GGA-PBE predicts that KBSe2 (Cm, No. 8) (at a pressure of 5 GPa) has a volume of 22 Å^3/atom.